First-principles data

r²SCAN+U gives Sr2MnTaO6 (space group P21/c) (remark: without LO-TO splitting) a highest phonon wavenumber at q = 0 (without LO–TO splitting) of 842 cm⁻¹. r²SCAN+rVV10 predicts that tetragonal Ca2CuO2Br2 (space group I4/mmm, No. 139) (remark: without LO-TO splitting) has a highest phonon wavenumber at q = 0 (without LO–TO splitting) of 626 cm⁻¹.